At the r²SCAN with spin–orbit coupling level, holes in As1 F7 Zn1 [Imma] shows a maximum PF/τ at room temperature of 9.4 ×10¹⁰ W/(m K² s), a maximum PF/τ at 600 K of 19 ×10¹⁰ W/(m K² s) and a maximum PF/τ at 900 K of 23 ×10¹⁰ W/(m K² s).